rhombohedral LaNiO3 | optB88-vdW | total magnetic moment per atom 0.05 Bohr magnetons per atom
PbRuTeO6 (No. 149), -1% biaxial strain in the (0001) plane | DFT (PBEsol) | total magnetic moment per atom 0.22 Bohr magnetons per atom
Fe2Ni2Tl (No. 166) | hybrid DFT (HSE06) | total magnetic moment per atom 1.53 Bohr magnetons per atom
MgNiO2 (No. 141), -1% biaxial strain in the (001) plane | AM05+SOC (remark: not the ground state) | total magnetic moment per atom 0.34 Bohr magnetons per atom
MnGa2O4 (No. 82) | DFT (LDA) | total magnetic moment per atom 0.71 Bohr magnetons per atom
Co2FeAl (No. 225), -1.2% uniaxial strain along [001] | DFT (LDA) | total magnetic moment per atom 1.18 Bohr magnetons per atom [experimental value: unstrained Co2FeAl (Heusler, Fm-3m): saturation moment per atom = 1.3 μB]
Nb2VAu9 (No. 164) | r²SCAN+D3(BJ)-ATM | total magnetic moment per atom 0.73 Bohr magnetons per atom
Zr2Hf2CoIrSi4 (No. 21) | HSE12s | total magnetic moment per atom 0.19 Bohr magnetons per atom
AuNiIn (F-43m), on the lattice of AuAgIn | DFT (LDA) | total magnetic moment per atom 0.00 Bohr magnetons per atom
Pb2Fe2OS2F2 (I4/mmm) | DFT (PBEsol) | total magnetic moment per atom 0.79 Bohr magnetons per atom
Heusler MnFe2Si | DFT (PBEsol) | total magnetic moment per atom 0.75 Bohr magnetons per atom [experimental value: saturation moment per atom = 0.583 μB (L2_1)]
TiAl3-type VPd3, -1% biaxial strain in the (001) plane | hybrid DFT (HSE06) (remark: doubtful: the run may have ended in a false, metastable or unconverged electronic or spin state) | total magnetic moment per atom 0.29 Bohr magnetons per atom
HfCo2Ag (No. 123) | DFT (LDA) | total magnetic moment per atom 0.18 Bohr magnetons per atom
Ni3Rh (Pm-3m) | SCAN | total magnetic moment per atom 0.88 Bohr magnetons per atom
BaMnGe (No. 129) | TM | total magnetic moment per atom 1.24 Bohr magnetons per atom
TaFeCoSi (No. 216) | WC | total magnetic moment per atom 0.50 Bohr magnetons per atom
La2CrMoO8 (No. 5), +2% uniaxial strain along [001] | PBEsol0 | total magnetic moment per atom 0.17 Bohr magnetons per atom
NiC2N2SeS (No. 8) | DFT (LDA) | total magnetic moment per atom 0.25 Bohr magnetons per atom
MnRhPtAl (No. 216) | AM05 | total magnetic moment per atom 1.13 Bohr magnetons per atom
Cr3Al (No. 223), on the lattice of Cr3Si | DFT (PBEsol) | total magnetic moment per atom 0.00 Bohr magnetons per atom
NaFeO6I (No. 149) | DFT (r2SCAN) | total magnetic moment per atom 0.22 Bohr magnetons per atom
Pt7Ni (Fm-3m), +2% biaxial strain in the (001) plane | optB88-vdW (remark: doubtful) | total magnetic moment per atom 0.22 Bohr magnetons per atom
MnAgAu2S4 (No. 121) | DFT (r2SCAN) | total magnetic moment per atom 0.25 Bohr magnetons per atom
CaIr2O6 (P-31m) | TASK | total magnetic moment per atom 0.25 Bohr magnetons per atom